First-principles data

According to r2SCAN, Zn8Fe4La (I4/mmm, tetragonal) has a maximum local spin magnetic moment μ_spin within a sphere of 2.69 μB and a relative energy of the lowest-lying non-altermagnetic spin structure (lowest altermagnet taken as zero) of -2.8 meV per magnetic atom.

According to r2SCAN, Fe2Cu2Ba3O5Se2 (I4/mmm, tetragonal) has a maximum local spin magnetic moment μ_spin within a sphere of 3.59 μB.

At the r²SCAN+U+rVV10 level, MgCoCl4·8H2O (P-1, triclinic) shows a maximum local spin magnetic moment μ_spin within a sphere of 2.58 μB.

At the r²SCAN+U level, MnZnCs2F6 (Fm-3m, cubic) shows a maximum local spin magnetic moment μ_spin within a sphere of 4.33 μB.

According to r²SCAN+rVV10, Pa2TlRb3Se6 (C2/m, monoclinic) has a maximum local spin magnetic moment μ_spin within a sphere of 0.95 μB.

At the r²SCAN+U+rVV10 level, CsCrBr3 (C2/c) shows a maximum local spin magnetic moment μ_spin within a sphere of 3.55 μB, an average spin splitting in the highest 1 eV of occupied states of 0.062 eV, an average spin splitting in the lowest 1 eV of unoccupied states of 0.096 eV and a relative energy of the lowest-lying non-altermagnetic spin structure (lowest altermagnet taken as zero) of -0.2 meV per magnetic atom.

At the r2SCAN level, Nb2Mo8Mn (C2/m) shows a maximum local spin magnetic moment μ_spin within a sphere of 3.18 μB.

According to r²SCAN+rVV10, In2NiSe4 (P1, triclinic) has a maximum local spin magnetic moment μ_spin within a sphere of 1.36 μB.

According to r²SCAN+rVV10, UCs5Se5 (C2/m, monoclinic) has a maximum local spin magnetic moment μ_spin within a sphere of 1.39 μB.

According to r2SCAN, Cr4Ti2Ge3C3 (C2/c, monoclinic) has a maximum local spin magnetic moment μ_spin within a sphere of 1.64 μB and a relative energy of the lowest-lying non-altermagnetic spin structure (lowest altermagnet taken as zero) of -116 meV per magnetic atom.

At the r2SCAN level, KCu3F8 (C2/m) shows a maximum local spin magnetic moment μ_spin within a sphere of 1.14 μB.

At the r2SCAN level, RhOsO4 (Cmmm) shows a maximum local spin magnetic moment μ_spin within a sphere of 0.22 μB.

At the r2SCAN level, FeLiRb2H6 (P-3m1, trigonal) shows a maximum local spin magnetic moment μ_spin within a sphere of 0.87 μB.

At the r2SCAN level, YCo2Al3 (P6/mmm) shows a maximum local spin magnetic moment μ_spin within a sphere of 0.79 μB and a relative energy of the lowest-lying non-altermagnetic spin structure (lowest altermagnet taken as zero) of -25 meV per magnetic atom.

At the r2SCAN level, FeLaSb2 (Pmma, orthorhombic) shows a maximum local spin magnetic moment μ_spin within a sphere of 3.02 μB.

According to r²SCAN+rVV10, VAt2 (P-3m1) has a maximum local spin magnetic moment μ_spin within a sphere of 2.72 μB.